Calculated properties

crystal	space group	theory	formation energy [eV per atom]
AuLaGe	P6_3mc	GGA-PBEsol	-0.91
ordered InSb0.5As0.5	Ima2	GGA-PBEsol	-0.12